First-principles data

We ran r2SCAN+rVV10 on CsClF2 (space group I4/mcm, #140) and found that its mean atomic volume is 22.3 Å^3/atom.